DFT results

* indium gallium zinc oxide (ZnInGaO4) (R3m, no. 160), P on the O site, ordered model, (3 Ga + 1 Zn)-coordinated O site, charge +1, P relaxed off the site, no free-carrier scattering, 1e20 defects/cm³, 300 K, relaxation-time approximation: r2SCAN + T-matrix and Boltzmann transport (remark: this method missed its lab check on dopants that give free carriers; the defect's scattering is probably a little low; the real, disordered material conducts heat much less well) phonon mean free path (below which 50% of the heat is carried) 240 nm